Computed values

When RaAg2GeS4 [I-42m] is calculated with HSE06 hybrid DFT, the calculated least direct gap is 2.45 eV, the calculated band gap with spin-orbit coupling is 1.74 eV, the density is 5.41 g/cm³ and the energy above competing phases is -44 meV/atom.
We ran HSE06 hybrid DFT on Pd4PbP8 [P-1] and found that its calculated least direct gap is 0.51 eV.
We ran HSE06 hybrid DFT on NaYMnWO6 [P21] and found that its calculated least direct gap is 3.55 eV, its density is 6.25 g/cm³ and its energy above competing phases is -1 meV/atom.
When Rb2PtSe2 [Immm] is calculated with HSE06 hybrid DFT, the calculated least direct gap is 2.68 eV and the calculated band gap with spin-orbit coupling is 2.06 eV.